LDA run on Co2Mg4SrY (Amm2) finished: density of states within about 0.2 eV of the Fermi level = 0.827 states/eV per atom
r²SCAN run on Mn2ZrCSi (Cmcm), spins alternating (100) planes finished: density = 6.232 g/cm³, mean distance to the nearest neighbour = 2.057 Å